Calculated properties

ScCuZn [P-62m] was studied in r2SCAN, where its absorptive part ε2 of the interband dielectric function averaged from 800 to 2500 nm equals 33.
Ti6GeSb2 [P-62m] was studied in r2SCAN, where its free-carrier plasma energy without interband screening equals 1.52 eV, its lowest bare plasma energy over all polarisations equals 1.45 eV, its ħω of the lowest plasmon equals 17.80 eV, its Q_LSP (−ε′/ε″) at 633 nm equals 0.26, its percentage of solar radiation absorbed by an opaque slab equals 44 % and its luminous transmittance T_lum for a 10 nm thin film equals 33 %.
Ba2GeO4 [P21/c] was studied in r2SCAN, where its number of 5p electrons per barium atom in filled states equals 5.9, its Ba 5p-band center vs. VBM (occupied states) equals -10.22 eV, its number of 4s electrons per germanium atom in filled states equals 0.5, its Ge 4s-band center vs. VBM (occupied states) equals -5.59 eV, its number of 4p electrons per germanium atom in filled states equals 1.0 and its Ge 4p-band center vs. VBM (occupied states) equals -2.82 eV.
CaLa2Pt9 [R-3m] was studied in r2SCAN, where its free-carrier plasma energy without interband screening equals 3.19 eV, its lowest bare plasma energy over all polarisations equals 2.36 eV, its Q_LSP (−ε′/ε″) at 633 nm equals 0.22, its percentage of solar radiation absorbed by an opaque slab equals 40 %, its luminous transmittance T_lum for a 10 nm thin film equals 24 % and its hyperbolic spectral bandwidth Δ(ħω) equals 0.00 eV.
Within r2SCAN+U+rVV10, K3AgCo2Br8 [P-3m1] is found to have an electron band mass of 9.10 mₑ.
elpasolite-type K2LiFeF6 [Fm-3m] was studied in r2SCAN+U, where its bulk modulus equals 55 GPa.
Within r2SCAN, YScAg2 [P4/mmm] is found to have a real part of the dielectric constant at a wavelength of 633 nm of -3.7 and an imaginary permittivity ε″ at 633 nm of 7.3.
Within r2SCAN+U shifted to the HSE06 gap, CaNi2(PO4)2 [C2/c] is found to have a n(0) of 1.71, an ion-clamped dielectric constant of 2.91, an index of refraction at 589 nm of 1.72, a static electronic birefringence of 0.015, an optical anisotropy Δn (589 nm) of 0.016 and a Vd of 52.
Within r2SCAN, Ti4Ir5Zn [P4/mmm] is found to have a plasma frequency of 3.84 eV, a Fermi velocity vF (rms) of 3.49 ×10⁵ m/s, a product of resistivity and mean free path of 14.5 ×10⁻¹⁶ Ω m², a minimum plasma frequency of 2.21 eV, a maximum plasma frequency of 4.43 eV and a resistivity–mean free path product along the best axis of 11.0 ×10⁻¹⁶ Ω m².
Within r2SCAN, Tb2Co3Si5 [Ibam] is found to have an E_form of -0.72 eV/atom.
Ba2Ag3Ga [Imm2] was studied in r2SCAN, where its number of 5p electrons per barium atom in filled states equals 6.0, its EF-referenced center of mass of the occupied Ba 5p partial DOS equals -14.02 eV, its number of 4d electrons per silver atom in filled states equals 9.9, its EF-referenced center of mass of the occupied Ag 4d partial DOS equals -4.91 eV, its number of 4s electrons per gallium atom in filled states equals 1.6 and its EF-referenced center of mass of the occupied Ga 4s partial DOS equals -5.97 eV.
Within r2SCAN+rVV10, Ag2HfTe3 [P21/m] is found to have a bulk modulus of 25 GPa.
K3Fe2Cl9 [P-3m1] was studied in r2SCAN+U+rVV10, where its largest local spin moment inside an integration sphere equals 3.96 μ_B.
Within r2SCAN, Sc3HfC2Se2 [P3m1] is found to have an imaginary part of the interband dielectric function at 0.5 eV of 8.3, an imaginary part of the interband dielectric function at 0.75 eV of 1.2, an imaginary part of the interband dielectric function at 1 eV of 0.00, an imaginary part of the interband dielectric function at 1.25 eV of 0.07, an imaginary part of the interband dielectric function at 1.5 eV of 2.7 and an imaginary part of the interband dielectric function at 2 eV of 9.3.
Within r2SCAN, Sc2TiGaC [P4/mmm] is found to have a number of 4p electrons per gallium atom in filled states of 2.8, an EF-referenced center of mass of the occupied Ga 4p partial DOS of -1.88 eV, a number of 2p electrons per carbon atom in filled states of 3.5 and an EF-referenced center of mass of the occupied C 2p partial DOS of -3.08 eV.
Within r2SCAN+rVV10 shifted to the HSE06 gap, perovskite BaZrS3 [Pnma] is found to have a computed absorption threshold measured from the band-gap energy of 0.09 eV, a direct absorption edge (α = 10 μm⁻¹) of 2.23 eV, a direct-transition absorption coefficient α(589 nm) of 5.6 per μm and a theoretical maximum power conversion efficiency of a 0.5 μm thick solar cell from direct absorption of 23.9 %.